Task: estimate the hybrid DFT (HSE06) result for fluorine incorporated in place of oxygen in an amorphous InGaZnO$_{4}$ network quenched at 270 kelvin per picosecond (mean over sites) (remark: a learned potential made the glass; not checked against measurements; the sites that gave a value needn't be typical).
Answer: energy change on filling the oxygen vacancy from ½F$_{2}$ (charge 0 before and +1 after, Fermi level at the conduction band edge, negative if favourable) -4.32 eV and energy change on filling the oxygen vacancy from ½F$_{2}$ (charge +2 before and +1 after, Fermi level at the conduction band edge, negative if favourable) -4.44 eV